Calculated properties

Formula & Symmetry & Theory & Result \\
\hline
Nd2CoN3 & Immm & r2SCAN+DMFT at 600 K with a fixed double counting, paramagnetic, with an assumed rate for phonons & resistivity at 600 K by DMFT 259 μΩ cm; Seebeck coefficient at 600 K by DMFT 38.6 μV/K \\
Mn5Fe2 & C2/c & r2SCAN+DMFT at 600 K with a fixed double counting, paramagnetic, with an assumed rate for phonons & resistivity at 600 K by DMFT 100 μΩ cm; paramagnet's Seebeck coefficient at 600 K by DMFT 0.0 μV/K \\
LaMn6Ge6 & Cmmm & r2SCAN+DMFT at 600 K with a fixed double counting, paramagnetic, with an assumed rate for phonons & resistivity at 600 K by DMFT 231 μΩ cm; Seebeck coefficient at 600 K by DMFT -8.4 μV/K \\